With r²SCAN+rVV10, we obtain for Ag1 Cs2 F6 K1 in I4/mmm a mass density of 4.53 g cm⁻³, a formation energy with respect to competing phases of 44 meV atom⁻¹ and an atomisation energy per atom of 3.47 eV per atom.